Simulation summary

| formula | symmetry | functional | result |
|---|---|---|---|
| hafnium cobalt silicide HfCoSi | F$\bar{4}$3m | PET-OMat-S (machine-learned potential) | formation energy per atom -0.58 eV per atom |
| MoSTe | R3m | r2SCAN+D3(BJ) | calculated band gap E$_g$ 0.59 eV |